{"formula": "Sb3TeS6 (010)", "sg": "P21/m", "xc": "r2SCAN+rVV10", "remark": "perhaps lowered by a distortion", "γ_surf [J m-2]": 0.25}